Calculated properties

amorphous ternary oxide containing gallium and zinc in a mole ratio of 1 to 2, Zn atom (bonded to 3 O; to 4 O without the defect; 3.00 Å from the defect) at interstitial H (charge -1; as a hydroxyl; nearest metals Zn at 2.4 Å, Ga at 2.6 Å, Zn at 2.6 Å, Ga at 2.6 Å and Zn at 3.0 Å); HSE06 on r2SCAN geometries (remark: such values missed their lab check; a learned potential made the glass; metals trap two of the electrons, and in HSE06 such forms are almost never as stable as charge +1); quadrupole coupling C_Q of ⁶⁷Zn -21.8 MHz
amorphous ternary oxide containing gallium and zinc in a mole ratio of 1 to 5, Zn atom (bonded to 4 O; 3.89 Å from the defect) at an O vacancy (charge +2; the missing O was bonded to 1 Ga and 3 Zn; nearest metals Zn at 1.8 Å, Zn at 2.1 Å, Zn at 2.3 Å, Ga at 2.5 Å and Zn at 3.2 Å); LAK on r2SCAN geometries (remark: such values missed their lab check; a learned potential made the glass); quadrupole coupling C_Q of ⁶⁷Zn -25.4 MHz
amorphous ternary oxide containing indium and zinc in a mole ratio of 1 to 2, Zn atom (bonded to 4 O; 2.62 Å from the defect) at interstitial H (charge +1; as a hydroxyl; nearest metals Zn at 2.5 Å, In at 2.6 Å, Zn at 2.6 Å, Zn at 2.6 Å and In at 3.0 Å); LAK on r2SCAN geometries (remark: such values missed their lab check; a learned potential made the glass; includes a lasting rearrangement of the glass); quadrupole coupling C_Q of ⁶⁷Zn 19.9 MHz